gas-phase reaction Ti(CH3)2Cp2 → TiCp2 + C2H6 / CCSD(T)//PBE0-D3(BJ) (remark: not checked against measurements) / Δ_rH(298 K) 41.6 kJ mol⁻¹
otherwise clean Ge(001)-2×1 with one B atom as the first atom's dimer partner, reaction Cl* + H* → HCl(g) (recombinative desorption) at neighbouring atoms of two dimers in one row (Ge-Cl and Ge-H), 2.56 nm² cell / HSE06-D3(BJ)//r2SCAN+rVV10 (remark: r2SCAN+rVV10 missed its lab check on barriers) / activation energy E_a 1.72 eV / reverse barrier height with respect to the products in their adsorbed state 0.23 eV / overall barrier height, largest energy difference between any state and a later, higher one, counting desorption 1.76 eV
gaseous SF2Cl, name: chlorodifluorosulfur / binary-encounter-Bethe (BEB) theory on Hartree-Fock orbitals with an ωB97M-V threshold (remark: not checked against measurements) / total electron ionization cross section at 100 eV 7.59 Å² / total electron ionization cross section at 200 eV 6.42 Å² / total electron ionization cross section at 500 eV 3.97 Å² / total electron ionization cross section at 1000 eV 2.46 Å²
zinc-blende InSb, As at the In position / r2SCAN+rVV10 / nearest-neighbour As–Sb distance, charge state +2 2.74 Å / Δr(As) from the lattice site, q = +2 0.00 Å
the gas-phase dissociative ionization e⁻ + LaCl2Br → LaCl2 + Br⁺ + 2 e⁻ / PBE0-D3(BJ)//ωB97X-D3(BJ) (remark: not checked against measurements) / thermochemical threshold E_th(0 K) 16.37 eV
CoSi2(111) (bare, Si-Co-Si termination), surface Si atom (bonded to 3 Co and 2 Si, and to O of the adsorbate; level with the adsorbate-free surface's top heavy atom) beside intact adsorbed acetylacetone (enol), coverage 0.91 per nm² / RPBE ΔSCF on r2SCAN+rVV10 geometries (remark: its lab check passed, but had no case like this) / Si 2p3/2 XPS peak position on a Fermi-referenced binding-energy scale calibrated with one measured line 99.76 eV / ΔE_B(Si 2p3/2) relative to the substrate line 0.26 eV
Ti80Si20 in the amorphous state, melt-quenched / LDA on PBEsol geometries (remark: a learned potential made the glass) / g(E_F) 1.2 states/(eV atom)
reaction Zr(N(CH3)2)2(Cp)* → Zr(N(CH3)2)2* + (Cp)* on Si-terminated ZrSi2(021) (axes c < a < b) / harmonic transition-state theory on r2SCAN+rVV10//rev-vdW-DF2 (remark: the same calculation in rev-vdW-DF2 missed its lab check on barriers; the saddle has no imaginary mode on a rigid slab; the barrier may be far too high, as the path may not begin at the reactant's lowest pose; DFT didn't follow the whole path) / log10 of the forward rate coefficient in s⁻¹ at 200 °C -5.7 / log10 of the forward rate coefficient in s⁻¹ at 300 °C -2.2 / log10 of the forward rate coefficient in s⁻¹ at 400 °C 0.2 / log10 of the site-normalized backward rate constant in s⁻¹ at unit coverages, 300 °C 0.7
a-In–Ga–Zn–O with cation ratio In:Ga:Zn = 10:1:1, O atom (bonded to 2 In and 1 Ga; 3.10 Å from the defect) at an O vacancy holding one H (charge +1; as H on metal; the missing O was bonded to 3 In; nearest metals In at 1.8 Å, In at 2.2 Å, In at 2.3 Å, In at 3.2 Å and In at 3.6 Å) / HSE06 on r2SCAN geometries (remark: such values missed their lab check; a learned potential made the glass) / C_Q (e²qQ/h) of ¹⁷O 4.91 MHz
a-InGaZnO4 (cooling rate 3 K/ps), Ga atom (bonded to 4 O; 2.95 Å from the defect) at an O vacancy holding two H (charge +2; as one H on metal and a hydroxyl; the missing O was bonded to 2 In and 1 Zn; nearest metals In at 2.1 Å, Zn at 2.1 Å, In at 2.2 Å, Ga at 2.9 Å and Zn at 3.4 Å) / r²SCAN (remark: not checked against measurements; a learned potential made the glass; without the cell's charged background, about 0.2 eV higher per unit of positive charge; with the core hole its sign may differ) / initial-state Ga 1s core-level binding energy shift relative to the Ga average in the defect-free film 0.50 eV / defect-induced initial-state shift in the Ga 1s binding energy of the same atom 0.28 eV
isolated neutral B–Pt diatomic system, lowest electronic state found, the interaction energy over the bare nuclei's repulsion / scalar-relativistic r2SCAN (remark: not checked against measurements; lacks spin-orbit coupling, which matters here) / screening function at r = 1.4 Å -0.000533 / screening function at r = 1.5 Å -0.00116
gas-phase reaction ZnI2 → ZnI + I / r2SCAN-D4//PBE0-D3(BJ) / bond dissociation enthalpy, ΔH_298 303.1 kJ mol⁻¹
CH3CH2CH2CH2 on the (10-15) surface of ruthenium / r2SCAN+rVV10//rev-vdW-DF2 (remark: the same calculation in rev-vdW-DF2 missed its lab check) / ΔE_f [CH4(g)/H2(g) reference] 1.54 eV
CH3-terminated amorphous SiO2 (4.1 Si-CH3 nm⁻²), O atom (in O4Ru; bonded to Ru, and to C of the surface) of reacted RuO4 (turned into CH3O4Ru (with CH3 from the slab, on Si)), coverage 0.69 per nm² / r2SCAN on r2SCAN+rVV10 geometries (remark: one small patch, and a learned potential made the glass; other products may be lower) / Bader effective charge of oxygen in the ground state -0.89 e
organosilicate glass (SiCOH) with one methyl group to three Si (modelled as Si30C10O55H30), reaction Si-CH3 + NH3 → Si-NH2 + CH4 of one molecule with one Si-CH3 bond, at one 1.83 Å bond picked for a low transition state, with the attacked Si bonded to 3 O and 1 C, and the leaving C to 3 H and 1 Si at angles of 110°, 111° and 112° to the bond / transition-state theory on r2SCAN+rVV10 (remark: not checked against measurements; the glass is a bond-switching model; no tunnelling or back reaction) / decadic logarithm of the kinetic prefactor in s⁻¹ with the zero-point vibrational term at 900 °C 14.1
the gas-phase dissociative electron attachment e⁻ + SiI2 → SiI⁻ + I / ωB97M-V//ωB97X-D3(BJ) (remark: not checked against measurements) / thermochemical threshold E_th(0 K) 1.40 eV
amorphous In-Ga-Zn oxide (In:Ga:Zn = 2:1:1), O atom (bonded to 1 In, 1 Ga and 1 Zn; 2.97 Å from the defect) at an O vacancy holding one H (charge -1; as H on metal; the missing O was bonded to 1 In and 2 Ga; nearest metals Ga at 1.8 Å, In at 2.1 Å, Ga at 2.7 Å, In at 3.2 Å and Zn at 3.3 Å) / r²SCAN (remark: such values missed their lab check; a learned potential made the glass; it may ionize in a larger cell; metals trap two of the electrons, and in HSE06 such forms are almost never as stable as charge +1; includes a lasting rearrangement of the glass) / C_Q (e²qQ/h) of ¹⁷O 5.26 MHz / quadrupolar asymmetry 0.74
Si-I, Mg at a substitutional site, in its lowest form at each charge / HSE (remark: the spin is unsure) / defect relaxation volume in charge state +1 at E_F = E_VBM 12.6 Å³ / relaxation volume in charge state +1 with the Fermi level at the conduction band minimum 9.7 Å³ / strain derivative of the defect formation energy, dE_f/dε, for biaxial tension in the (001) plane, q = +1, E_F at the VBM -97 meV/% / dE^f/dε under [110] uniaxial tension, charge state +1, E_F = E_V -45 meV/%
C2H2* → CHC* + H* on Al/Ir-terminated IrAl(110) / RPBE//rev-vdW-DF2 (remark: not checked against measurements) / reaction energy E_rxn, non-interacting separate adsorbates 0.57 eV
halite-type ZnO with magnesium replacing 41.7% of the host cations, stress-free, one quasi-random Zn28Mg20O48 cell / r2SCAN+rVV10 (remark: not checked against measurements) / unit-cell edge length a 4.231 Å
Hf0.5Zr0.5O2 (Pca2₁) doped with Ce at 12.5% of the cation sublattice, (111) film at -2% biaxial strain, one quasi-random Hf14Zr14Ce4O64 cell / LDA (remark: not checked against measurements) / ε_r^S (static, mean) 25.4 / static relative permittivity ε_r along the film normal at constant strain 26.1 / average high-frequency dielectric constant ε_∞ 5.67 / static k value along the long a-axis at fixed strain 21.4 / static dielectric tensor component ε_22 at constant strain 26.2 / static dielectric tensor component ε_33 at fixed strain, with 3 along the polar axis c 28.6
a-In–Ga–Zn–O with cation ratio In:Ga:Zn = 1:4:1, In atom (bonded to 5 O; 3.42 Å from the defect) at an O vacancy holding one H (charge +1; as H on metal; the missing O was bonded to 1 In and 2 Ga; nearest metals Ga at 1.7 Å, Ga at 1.9 Å, In at 2.2 Å, Ga at 3.4 Å and In at 3.4 Å) / LAK on r2SCAN geometries (remark: such values missed their lab check, which had only other elements; a learned potential made the glass) / C_Q(¹¹⁵In) 251 MHz
Y2CH2 [P-3m1], r2SCAN structure / HSE (remark: its Fermi surface is small, so slight doping could change this greatly) / mean Fermi velocity v_F 3.79 ×10⁵ m/s
gas-phase ion-pair formation e⁻ + MoCpH(CO)2 → MoH(CO)2⁺ + Cp⁻ + e⁻ / PBE0-D3(BJ)//ωB97X-D3(BJ) (remark: not checked against measurements; a ground state's spin is unsure) / thermochemical threshold E_th(0 K) 10.02 eV